1. clean Mo(110), one impact of a neutral 5 eV H atom, incident along the normal, on a line that passes 0.87 Å from Mo at the top and 0.84 Å from Mo 2.1 Å below the top, slab at 0 K: r2SCAN molecular dynamics (remark: not checked against measurements; the total energy wasn't well conserved; the error in the total energy is over a tenth of the energy lost; one trajectory, not a mean; leaves out the loss to the electrons, which may be larger) exit energy of the reflected H 4.60 eV, ratio of outgoing to incoming kinetic energy for scattered hydrogen 91.9 %